crystal	space group	method	resistivity–mean free path product along the worst axis [×10⁻¹⁶ Ω m²]
Y₂TiPt₃Ge₄	P-4m2	r2SCAN meta-GGA	113